Simulation summary

compound, space group, system, method, E_strained − E_unstrained [meV/atom], uniaxial normal stress (compression negative) [GPa]
WCu2MgN4, I-42m, +3% uniaxial strain along [100], PET-MAD-S 1.6 (machine-learned potential), 3.345, 3.016